We ran r2SCAN+SOC on W2NiPt8 (C2/m) and found that its nickel orbital moment m_orb for the [0.35 0 1] spin direction is 0.026 μB and its orbital moment μL of Ni for b-axis magnetisation is 0.036 μB.
When Fe2Mg3Y4 (P2/m, no. 10) is calculated with r2SCAN+SOC, the iron orbital moment m_orb for the [1 0 0.90] spin direction is 0.046 μB and the orbital moment μL of Fe for b-axis magnetisation is 0.046 μB.
When Y6FeSn2 (P-62m) is calculated with r2SCAN+SOC, the orbital magnetic moment of iron with spins along c is 0.047 μB and the orbital contribution to the Fe magnetic moment with spins oriented along the a axis is 0.056 μB.
When AgCrS2 (R-3m) is calculated with r2SCAN+SOC, the orbital magnetic moment of chromium with spins along c is -0.011 μB and the orbital contribution to the Cr magnetic moment with spins oriented along the a axis is -0.019 μB.
When Cl4FRb2V (P4/mmm, no. 123) is calculated with r2SCAN+SOC, the orbital contribution to the V magnetic moment with spins oriented along the a axis is -0.038 μB.
We ran r2SCAN+SOC on FeMn (Pmmn, no. 59) and found that its orbital magnetic moment of manganese with spins along c is 0.005 μB, its orbital magnetic moment of iron with spins along c is 0.051 μB, its orbital contribution to the Mn magnetic moment with spins oriented along the a axis is 0.006 μB and its orbital contribution to the Fe magnetic moment with spins oriented along the a axis is 0.046 μB.
We ran r2SCAN+SOC on Mo2CoNi6 (C2/m) and found that its cobalt orbital moment m_orb for the [0.07 0 1] spin direction is 0.048 μB and its cobalt orbital moment m_orb for the [1 0 0.36] spin direction is 0.053 μB.
We ran r2SCAN+SOC on Ni12IrZn3 (P4/mmm) and found that its orbital magnetic moment of iridium with spins along c is 0.096 μB and its orbital contribution to the Ir magnetic moment with spins oriented along the a axis is 0.131 μB.
We ran r2SCAN+SOC on Fe2LuSi2 (I4/mmm, no. 139) and found that its orbital magnetic moment of iron with spins along c is 0.068 μB, its orbital magnetic moment of silicon with spins along c is 0.000 μB, its orbital contribution to the Fe magnetic moment with spins oriented along the a axis is 0.073 μB and its orbital contribution to the Si magnetic moment with spins oriented along the a axis is -0.002 μB.
We ran r2SCAN+SOC on Ga2MgNiRh4 (P4/mmm, no. 123) and found that its orbital magnetic moment of rhodium with spins along c is 0.017 μB and its orbital contribution to the Rh magnetic moment with spins oriented along the a axis is 0.014 μB.
We ran r2SCAN+SOC on MnNi5 (P-62m, no. 189) and found that its orbital magnetic moment of manganese with spins along c is 0.017 μB and its orbital contribution to the Mn magnetic moment with spins oriented along the a axis is 0.016 μB.
When CuFe2Pd3 (P4/mmm, no. 123) is calculated with r2SCAN+SOC, the orbital magnetic moment of iron with spins along c is 0.067 μB and the orbital contribution to the Fe magnetic moment with spins oriented along the a axis is 0.055 μB.
When Fe5Pt (Cmmm, no. 65) is calculated with r2SCAN+SOC, the orbital magnetic moment of platinum with spins along c is 0.120 μB and the orbital moment μL of Pt for b-axis magnetisation is 0.122 μB.
We ran r2SCAN+SOC on As4MnSr4 (P42/nmc, no. 137) and found that its orbital magnetic moment of manganese with spins along c is 0.026 μB, its orbital magnetic moment of arsenic with spins along c is 0.013 μB, its orbital contribution to the Mn magnetic moment with spins oriented along the a axis is 0.020 μB and its orbital contribution to the As magnetic moment with spins oriented along the a axis is 0.008 μB.
When Fe2La2O5S2 (C2/m, no. 12) is calculated with r2SCAN+SOC, the orbital contribution to the Fe magnetic moment with spins oriented along the a axis is 0.017 μB and the orbital moment μL of Fe for b-axis magnetisation is 0.017 μB.
We ran r2SCAN+SOC on Fe2Sb2Sn (C2/c, no. 15) and found that its orbital moment μL of Fe for b-axis magnetisation is 0.087 μB and its iron orbital moment m_orb for the [−0.01 0 1] spin direction is 0.088 μB.